DFT results

Si4Ge2CSn in P3m1
functional: PBE
remark: doubtful: the cell and its end members may not have kept one structure
ΔE_mix vs. P3m1 Si4Ge3Sn and P3m1 Si4C3Sn: 163.9 meV atom⁻¹